Computed values

CoSCl in C2/m, #12 by rev-vdW-DF2 → density 4.003 g cm⁻³, average distance from each atom to its closest neighbor 2.239 Å, unit cell dimension a 11.23 Å, b 3.231 Å, lattice constant c 5.872 Å, ∠(a, c) of the conventional cell 99.91 deg
Zn₄SSe₂Te in Pmm2, #25, 2 GPa by GGA-PBEsol (remark: doubtful: the k-mesh, or the interpolation on it, may be too coarse) → static k value 10.3
NpNi₂Ge₂ in I4/mmm, #139 by GGA-PBEsol (remark: not the ground state; doubtful) → enthalpy of formation -0.31 eV per atom
Au4Hg3 in Immm by GGA-PBEsol → frequency of the lowest Γ-point optical mode (negative values denote imaginary frequencies) 22.05 cm^-1
CoNiPt6 in I4/mmm by GGA-PBEsol → DOS near EF (about ±0.2 eV) 1.448 states/eV per atom, near-EF spin polarization -36.98 %, largest local magnetic moment (spin contribution) 1.980 μB
CaMgAg4Si2S8 in Amm2 by GGA-PBEsol → computed minimum direct energy gap 1.521 eV
La₅CoSn in P4/mmm, #123 by r²SCAN → R(589 nm) 58.70 %, refractive index at a wavelength of 589 nm 2.820, extinction coefficient at 589 nm 3.567, refractive index at a wavelength of 193 nm 0.812, extinction coefficient at 193 nm 2.108
MoFe₂AuN in P4/mmm, #123 by GGA-PBEsol → enthalpy of formation -0.12 eV per atom
BaAg₂AlSe₄ in I-42m, #121 by HSE → frequency of the lowest Γ-point optical mode (negative values denote imaginary frequencies) 17.88 cm^-1
Hf₂SnGeO₈ in I-4m2, #119, shear strain of +2.25% between the [110] and [001] directions by B3PW91 → computed minimum direct energy gap 5.311 eV
CoPdAu2In in P3m1, +2% uniaxial strain along [0001] by GGA-PBEsol → magnetic moment 0.00 μB per atom
W4Ru3Co in I4/mmm, on the lattice of Ta4Ru3Co by GGA-PBEsol → magnetic moment 0.14 μB per atom